DFT results

CuVSSe in Pmm2, no. 25, Cd atom occupying a vanadium lattice site, 12.5% Cd doping | PW91 | density of states within about 0.4 eV of the Fermi level: 0.386 states/eV per atom | spin polarisation near the Fermi level: 98.54 % | net spin moment of the cell: 13 μB | largest spin moment on one atom: 1.990 μB
TaW2Mo2N5 in P3m1, no. 156, neutral Mo vacancy defect (site 2 of 2), simulation box of 40 atoms | GGA-PBE | density of states within about 0.4 eV of the Fermi level: 0.430 states/eV per atom
Ta2Nb2AsP3 in C2, no. 5, Hf atom occupying a Nb lattice site (site 1 of 2), 12.5% Hf doping | r2SCAN meta-GGA | density of states within about 0.4 eV of the Fermi level: 0.222 states/eV per atom
PdNi3 in P4/mmm, no. 123, Ag atom occupying a Pd lattice site, 25% Ag doping | PBE+rVV10L | density of states within about 0.4 eV of the Fermi level: 1.517 states/eV per atom | net spin moment of the cell: 8.341 μB | largest spin moment on one atom: 0.701 μB
ordered Ta0.25Nb0.75C in P-6m2, no. 187, neutral Nb vacancy defect (site 1 of 2), simulation box of 32 atoms | GGA-PBEsol (remark: doubtful: the average over energy may be far from the value at the Fermi level itself, and can even change the other way) | density of states within about 0.4 eV of the Fermi level: 0.354 states/eV per atom
Hf5ZrN6 in P2/m, no. 10, neutral N vacancy defect (site 4 of 4), simulation box of 24 atoms | DFT-LDA | density of states within about 0.4 eV of the Fermi level: 0.300 states/eV per atom
ordered Ta0.5Nb0.5N in Cm, no. 8 | GGA-PBE | density of states within about 0.4 eV of the Fermi level: 0.090 states/eV per atom
CoAs in Pnma, (010) surface, 5.1 Å film | PW91 | density of states within about 0.4 eV of the Fermi level: 0.931 states/eV per atom
ZnSiAsSb in R3m, no. 160, neutral antisite Si on the As sublattice, simulation box of 28 atoms | GGA-PBEsol | density of states within about 0.4 eV of the Fermi level: 0.149 states/eV per atom
Ta5Ge3 in Fmmm | r2SCAN meta-GGA | density of states within about 0.4 eV of the Fermi level: 0.349 states/eV per atom
NbSSe in P3m1, no. 156 | GGA-PBEsol (remark: doubtful) | density of states within about 0.4 eV of the Fermi level: 0.687 states/eV per atom
hexagonal GeSb2Te4 in R-3m, neutral Ge vacancy, 28-atom cell | GGA-PBE | density of states within about 0.4 eV of the Fermi level: 0.451 states/eV per atom